First-principles data

CsCl-type MnNi, Vac_{Ni}^{0}, Ni-rich conditions / DFT-r2SCAN / unrelaxed formation energy E_f 1.44 eV / ΔM_net -1.4 μB
YScO3 in Ibca, No. 73, Vac_{Sc}, Wyckoff position 8b at (0.25, 0.25, 0.25) / r²SCAN with HSE06 band edges (remark: further charges may be stable) / ZPL (e⁻ capture at q = -2) 3.98 eV / relaxation energy for electron capture in charge state -2 1.12 eV / average phonon energy ⟨ħω⟩ for electron trapping at a defect of charge -2 54 meV / lower-bound Huang-Rhys factor for capture of an electron by the defect with charge -2 20.8 / classical ΔEb for nonradiative electron capture at charge -2 1.82 eV / luminescence peak if a centre of charge -2 captures an electron radiatively 2.86 eV
Sr2GaSiP in P21/m, Cr on Ga's site, in the growth that favours it most / r²SCAN+rVV10 with HSE06 band edges / E_form (EF at midgap) 1.28 eV
Ge-I, nearest-neighbor H_{i}–H_{i} pair / DFT-r2SCAN / pairing energy ((H_{i}–H_{i})^{0} from H_{i}^{-} + H_{i}^{+}, > 0 is attractive) 2.03 eV
HfNb2Si2 in P4/mbm, No. 127, Vac_{Si}^{0}, Si-rich conditions / DFT-r2SCAN / unrelaxed formation energy E_f 3.19 eV / ΔM_net 0.0 μB
SmMn2Si2 in I4/mmm, No. 139, (001) surface, outermost layer half a layer of Sm, subsurface Si / DFT-r2SCAN / E_vac − EF 2.63 eV
Fe2Co3Ge in P-3m1, No. 164, (10-10) surface, outermost layer half a layer of CoGe, subsurface FeCo / DFT-r2SCAN / γ_surf 2.44 J m⁻²
Sr2ScGaO5 in Ima2, O vacancy, site 8c at 0.01 0.75 0.25 / r²SCAN with HSE06 band edges (remark: further charges may be stable) / trap level Et − Ev (2+/+) 3.04 eV / trap depth Ec − Et (2+/+) 1.47 eV / trap level Et − Ev (+/0) 4.07 eV / donor ionization energy (+/0) 0.43 eV
monoclinic HfO2 in P21/c, interstitial Ag / DD-RSH-CAM (remark: further charges may be stable) / trap level Et − Ev (3+/2+) 1.50 eV / trap depth Ec − Et (3+/2+) 5.37 eV / trap level Et − Ev (2+/+) 2.13 eV / trap depth Ec − Et (2+/+) 4.73 eV / trap level Et − Ev (+/-) 5.57 eV / trap depth Ec − Et (+/-) 1.30 eV
TaIr in Pmma, No. 51, (101) surface, outermost layer Ir, subsurface Ta / DFT-r2SCAN / E_vac − EF 4.69 eV
Si-I, nearest-neighbor Sb_{Si}–N_{Si} pair / DFT-r2SCAN / pairing energy ((N_{Si}–Sb_{Si})^{0} from N_{Si}^{-} + Sb_{Si}^{+}, > 0 is attractive) 1.42 eV
Ga0.208Al1.792O3 in C2/m, random alloy / DFT-HSE06 / calculated Eg 6.19 eV
Ho0.5Gd1.5Ti2O7 in Fd-3m, No. 227, disordered solid solution / DFT-r2SCAN (remark: The cell didn't keep the structure that is given, since the atoms of one kind of site moved 0.09 Å together, so its values are those of a distorted form) / mean Gd–O bond distance in the given structure 2.43 Å / mean Ho–O bond distance in the given structure 2.41 Å
Ba3MgPtO6 in R-3c, No. 167, (10-11) surface, outermost layer O, subsurface BaMg, from the bulk band edges / DFT-HSE06 / electron affinity χ 0.10 eV
BN, interstitial lithium (Li_{i}) diffusion, zinc-blende, charge state +1 / RPA+ on r²SCAN's orbitals (remark: this method missed its lab check) / migration energy Em for 3D transport 1.81 eV
cubic Laves phase SrIr2, (111) surface, outermost layer Ir, subsurface Sr and, on the other side, outermost layer Sr, subsurface 3 Ir / DFT-r2SCAN / surface energy averaged over both terminations 1.35 J m⁻² / mean tensile surface stress τ (in-plane average) 2.4 N/m